| Crystal | System | Functional | DOS within ~0.2 eV of EF [states/eV per atom] |
|---|---|---|---|
| HfPd2Au6 | (100)-cut slab, ~12 Å thick, indexed on the ordered crystal's axes, outermost Au replaced by Hg | HSE06 | 0.299 |